{"compound": "β-germanium nitride", "space_group": "P6_3/m, no. 176", "system": "(0001) surface plane, film thickness 6.2 Å", "method": "HSE06@PBE", "EA [eV]": 4.92}
{"compound": "monoclinic Sc2AlN3", "space_group": "C2/c, no. 15", "system": "(010) surface plane, film thickness 9.3 Å", "method": "vdW-DF-cx", "EA [eV]": 3.18}
{"compound": "monoclinic Mg4ZnO5", "space_group": "C2/m, no. 12", "system": "(100) surface plane, film thickness 12.9 Å", "method": "GGA-PBEsol", "EA [eV]": 4.12}
{"compound": "orthorhombic SnSiO4", "space_group": "Cmmm, no. 65", "system": "(010) surface plane, film thickness 12.9 Å", "method": "rev-vdW-DF2", "EA [eV]": 5.87}
{"compound": "Al2AsP", "space_group": "P3m1", "system": "(11-20) surface, 3.9 Å film", "method": "GGA-PBE", "EA [eV]": 3.86}
{"compound": "monoclinic Ge2SeTe", "space_group": "P2_1/m, no. 11", "system": "nanosheet, 2-layer slab", "method": "r²SCAN+rVV10", "EA [eV]": 3.46}
{"compound": "CuPt-ordered Ga2PAs", "space_group": "R3m", "system": "(11-20) surface, 6.0 Å film", "method": "PBE0@PBE", "EA [eV]": 4.26}
{"compound": "rock-salt PbTe", "space_group": "Fm-3m", "system": "(001) surface, 19.3 Å film", "method": "GGA-PBEsol", "EA [eV]": 3.73, "measured": "PbTe (Fm-3m): electron affinity = 4.6 eV"}
{"compound": "Al2CS", "space_group": "P3m1", "system": "(11-20) surface, 5.2 Å film", "method": "GGA-PBE", "EA [eV]": 3.71}
{"compound": "hexagonal MoSeTe", "space_group": "P6_3mc, no. 186", "system": "nanosheet, 1L", "method": "MS2", "remark": "doubtful", "EA [eV]": 4.34}
{"compound": "Pb5S3Te2", "space_group": "R-3m", "system": "(11-20) surface, 8.6 Å film", "method": "GGA-PBE", "EA [eV]": 3.53}
{"compound": "tetragonal RbTlO", "space_group": "P4/nmm, no. 129", "system": "(100) surface plane, film thickness 5.1 Å", "method": "GGA-PBEsol", "EA [eV]": 2.38}
{"compound": "monoclinic antimony tribromide (SbBr3)", "space_group": "C2/m, no. 12", "system": "nanosheet, 1L", "method": "PBE+D3", "EA [eV]": 4.19}
{"compound": "B2NP", "space_group": "R3m", "system": "(11-20) surface, 7.2 Å film", "method": "HSE03", "EA [eV]": 4.52}
{"compound": "MgZnO2", "space_group": "P3m1", "system": "(11-20) surface, 4.9 Å film", "method": "HSE", "EA [eV]": 2.96}
{"compound": "zincblende gallium arsenide", "space_group": "F-43m, no. 216", "system": "(110) surface plane, film thickness 16.3 Å", "method": "LDA", "EA [eV]": 4.31, "measured": "electron affinity = 4.07 eV (single crystal, (110) face, photoelectric threshold minus gap)"}
{"compound": "15R-zinc sulfide", "system": "(11-20) surface plane, film thickness 7.6 Å", "method": "GGA-PBEsol", "EA [eV]": 3.54, "measured": "ZnS (zincblende, F-43m): electron affinity = 3.9 eV"}
{"compound": "B3 aluminum antimonide", "system": "(110) surface plane, film thickness 6.6 Å", "method": "HSE06@PBE", "EA [eV]": 4.61, "measured": "electron affinity = 3.65 eV (single crystal, (110) face, photoelectric threshold minus gap)"}
{"compound": "trigonal Si2GeSn", "space_group": "P3m1, no. 156", "system": "(11-20) surface plane, 6.2 Å film with H-terminated surfaces", "method": "HSEsol", "EA [eV]": 3.06}
{"compound": "monoclinic Sn2Pt2S7Se", "space_group": "Cm, no. 8", "system": "nanosheet, 2-layer slab", "method": "PBE+D3(BJ)", "remark": "doubtful", "EA [eV]": 5.02}
{"compound": "tetragonal YInN2", "space_group": "I4_1/amd, no. 141", "system": "(001) surface plane, film thickness 7.0 Å", "method": "LAK", "EA [eV]": 3.65}
{"compound": "hexagonal diamond Si", "space_group": "P63/mmc", "system": "(10-10) surface, 16.6 Å film, hydrogen-capped", "method": "GGA-PBE", "EA [eV]": 3.69}
{"compound": "scotlandite (lead sulfite)", "system": "(010) surface plane, film thickness 8.1 Å", "method": "PBE+rVV10L", "EA [eV]": 3.47}
{"compound": "rhombohedral GaAlN2", "space_group": "R-3m, no. 166", "system": "(11-20) surface plane, film thickness 8.8 Å", "method": "HSE06@PBE", "EA [eV]": 3.97}